Computed values

r²SCAN gives tetragonal Sr2MnPt4Sn3 (P-4m2) a states at the Fermi level per eV per atom of its element (Sr 4d) of 0.41, a states at the Fermi level per eV per atom of its element (Mn 3d) of 0.16, a states at the Fermi level per eV per atom of its element (Pt 5d) of 0.27, a states at the Fermi level per eV per atom of its element (Sn 5s) of 0.036 and a states at the Fermi level per eV per atom of its element (Sn 5p) of 0.56.

r²SCAN+rVV10 predicts that trigonal LiCr2TiSe6 (P-3m1) has a states at the Fermi level per eV per atom of its element (Cr 3d) of 0.34, a states at the Fermi level per eV per atom of its element (Ti 3d) of 0.10 and a states at the Fermi level per eV per atom of its element (Se 4p) of 0.35.

r²SCAN gives cubic CrPtZn2 (Fm-3m) a states at the Fermi level per eV per atom of its element (Cr 3d) of 0.30, a states at the Fermi level per eV per atom of its element (Pt 5d) of 0.12 and a states at the Fermi level per eV per atom of its element (Zn 3d) of 0.007.

r²SCAN gives Y2CuN (Cmcm) a states at the Fermi level per eV per atom of its element (Y 4d) of 0.64, a states at the Fermi level per eV per atom of its element (Cu 3d) of 0.062 and a states at the Fermi level per eV per atom of its element (N 2p) of 0.075.